First-principles data

Compound	Space group	Case	Theory	Result
MnCo<sub>4</sub>In	#216	neutral antisite cobalt on the manganese sublattice, cell size N<sub>atoms</sub> = 24	DFT-r2SCAN	mean outward shift of the defect site's first shell of neighbours -0.011 Å; largest shift of a host atom 0.025 Å
TiMoSe<sub>4</sub>	#12	nanosheet, thickness 1 layer	r²SCAN+D3(BJ)	mean distance to the nearest neighbour 2.532 Å; height between the outermost atoms 3.301 Å; lattice constant a 3.363 Å; lattice constant b 5.909 Å
In<sub>4</sub>Se<sub>3</sub>S	#10	nanosheet, thickness 1 layer	HSE06+D3	calculated band gap 2.42 eV
SrNiSnPb<sub>2</sub>	#107	-	DFT-r2SCAN	calculated band gap 0.00 eV